zinc-blende indium(III) arsenide(110) surface [F$\bar{4}$3m, cubic], 8.8 Å thick film by LDA → electron affinity (EA) 4.30 eV; vs experiment: electron affinity 4.9 eV (single crystal, (110) face, photoelectric threshold minus gap)
rutile-type silicon dioxide(110) surface, 14.8 Å thick film by LDA → electron affinity (EA) 4.23 eV; vs experiment: SiO2 (amorphous): electron affinity 0.9 eV (298 K)